Simulation summary

| formula | symmetry | case | functional | d_min(Ir–Se), q = +1 [Å] | Ir off-site displacement, q = +1 [Å] | d_min(Ir–Se), q = 0 [Å] | Ir off-site displacement, q = 0 [Å] | d_min(Ir–Se), q = -1 [Å] | Ir off-site displacement, q = -1 [Å] |
|---|---|---|---|---|---|---|---|---|---|
| cristobalite-like GeSe2 | I-42d | Ge-site Ir | r2SCAN+rVV10 | 2.34 | 0.03 | 2.35 | 0.15 | 2.35 | 0.72 |
| 2H-MoSe2 | P63/mmc | Ir on Mo's site | DD-RSH-CAM | 2.43 | 0.31 | 2.44 | 0.31 | 2.39 | 0.63 |